Calculated properties

Crystal & System & Theory & Remark & Result \\
\hline
gas-phase reaction AlMe2(GeH3) → AlMe2 + GeH3 & - & a collision-limit estimate on PBE0-D3(BJ) & not checked against measurements & log10 of an upper bound on the high-pressure rate constant in s⁻¹ at 200 °C -13.7; log10 of an upper bound on the high-pressure rate constant in s⁻¹ at 300 °C -8.3; log10 of an upper bound on the high-pressure rate constant in s⁻¹ at 400 °C -4.5 \\
the gas-phase reaction ZnCl2(NCMe) → ZnCl2 + MeCN & NCMe: acetonitrile & a collision-limit estimate on CCSD(T)//PBE0-D3(BJ) & not checked against measurements & log10 of an upper bound on the high-pressure rate constant in s⁻¹ at 200 °C 8.6; log10 of an upper bound on the high-pressure rate constant in s⁻¹ at 300 °C 9.8; log10 of an upper bound on the high-pressure rate constant in s⁻¹ at 400 °C 10.7 \\
the gas-phase reaction W(CO)5(NH3) → W(CO)4(NH3) + CO & - & a collision-limit estimate on ωB97M(2)//PBE0-D3(BJ) & not checked against measurements & log10 of an upper bound on the high-pressure rate constant in s⁻¹ at 200 °C -1.1; log10 of an upper bound on the high-pressure rate constant in s⁻¹ at 300 °C 2.3; log10 of an upper bound on the high-pressure rate constant in s⁻¹ at 400 °C 4.7 \\
gas-phase reaction Ir(C5Me5)(chd) → Ir(C5Me5) + chd & chd: 1,3-cyclohexadiene & a collision-limit estimate on PBE0-D3(BJ) & not checked against measurements & log10 of an upper bound on the high-pressure rate constant in s⁻¹ at 200 °C -29.4; log10 of an upper bound on the high-pressure rate constant in s⁻¹ at 300 °C -20.6; log10 of an upper bound on the high-pressure rate constant in s⁻¹ at 400 °C -14.4 \\
gas-phase reaction InH2(CF3) → InH2 + CF3 & - & a collision-limit estimate on r²SCAN-D4//PBE0-D3(BJ) & not checked against measurements & log10 of an upper bound on the high-pressure rate constant in s⁻¹ at 400 °C -1.2 \\
the gas-phase reaction AlMeF2 → AlF2 + Me & - & a collision-limit estimate on CCSD(T)//PBE0-D3(BJ) & not checked against measurements & log10 of an upper bound on the high-pressure rate constant in s⁻¹ at 200 °C -21.4; log10 of an upper bound on the high-pressure rate constant in s⁻¹ at 300 °C -14.6; log10 of an upper bound on the high-pressure rate constant in s⁻¹ at 400 °C -9.8 \\
gas-phase reaction GaMe2(CH2tBu) → GaMe2 + CH2tBu & - & a collision-limit estimate on r²SCAN-D4//PBE0-D3(BJ) & not checked against measurements & log10 of an upper bound on the high-pressure rate constant in s⁻¹ at 300 °C -5.3; log10 of an upper bound on the high-pressure rate constant in s⁻¹ at 400 °C -1.6 \\
the gas-phase reaction W(CO)5(NMe3) → W(CO)4(NMe3) + CO & - & a collision-limit estimate on ωB97M-V//PBE0-D3(BJ) & not checked against measurements & log10 of an upper bound on the high-pressure rate constant in s⁻¹ at 200 °C 0.4; log10 of an upper bound on the high-pressure rate constant in s⁻¹ at 300 °C 3.5; log10 of an upper bound on the high-pressure rate constant in s⁻¹ at 400 °C 5.7 \\
gas-phase reaction TaF5(NCMe) → TaF5 + MeCN & NCMe: acetonitrile & a collision-limit estimate on r²SCAN-D4//PBE0-D3(BJ) & not checked against measurements & log10 of an upper bound on the high-pressure rate constant in s⁻¹ at 200 °C 7.3; log10 of an upper bound on the high-pressure rate constant in s⁻¹ at 300 °C 9.0; log10 of an upper bound on the high-pressure rate constant in s⁻¹ at 400 °C 10.2 \\
gas-phase reaction Cr(CO)5(NH3) → Cr(CO)5 + NH3 & - & a collision-limit estimate on CCSD(T)//PBE0-D3(BJ) & not checked against measurements; the program warned about an electronic state & log10 of an upper bound on the high-pressure rate constant in s⁻¹ at 200 °C 3.4; log10 of an upper bound on the high-pressure rate constant in s⁻¹ at 300 °C 5.8; log10 of an upper bound on the high-pressure rate constant in s⁻¹ at 400 °C 7.5 \\
gas-phase reaction Rh(Me-amd)(C2H4)2 → Rh(C2H4)2 + Me-amd & Me-amd: N,N'-dimethylacetamidinato & a collision-limit estimate on ωB97M-V//PBE0-D3(BJ) & not checked against measurements; unsure, as CCSD(T) disagrees & log10 of an upper bound on the high-pressure rate constant in s⁻¹ at 200 °C -13.6 \\
the gas-phase reaction NiCl2(NHMe2) → NiCl2 + HNMe2 & - & a collision-limit estimate on CCSD(T)//PBE0-D3(BJ) & not checked against measurements; the program warned about an electronic state & log10 of an upper bound on the high-pressure rate constant in s⁻¹ at 200 °C 0.8; log10 of an upper bound on the high-pressure rate constant in s⁻¹ at 300 °C 3.6; log10 of an upper bound on the high-pressure rate constant in s⁻¹ at 400 °C 5.6 \\